DFT results

Crystal  Symmetry  Case  Functional  Li–Sb nearest-neighbour bond length for charge -1 [Å]  Δr(Li) from the lattice site, q = -1 [Å]  Li–Sb nearest-neighbour bond length for charge -2 [Å]  Δr(Li) from the lattice site, q = -2 [Å]
GaAlSb2  P-4m2  Li on Al's site, an ordered alloy  HSE06  2.59  0.01  2.58  0.02